crystal	space group	method	remark	ΔE_mix vs. P-43m Al3GaAs4 and P-43m GaB3As4 [meV per atom]
AlGaB2As4	P-42m, No. 111	DFT-PBEsol	doubtful: the cell and its end members may not have kept one structure	84.46